At the r²SCAN+DMFT on the frontier bands at 600 K level, CuO2 (copper peroxide) [Pbca, No. 61] (bands: r2scan, kelvin: 600) shows an instantaneous local moment along one axis by DMFT on the frontier bands of 0.99 μB.